{"compound": "Li2SiO3", "space_group": "Cmc21", "method": "r2SCAN", "magnetization M [Bohr magnetons per atom]": 0.0}